CsRbNa₄Cu₂S₄ (#65) by r²SCAN => mean distance from Rb to its 4 nearest neighbours 3.466 Å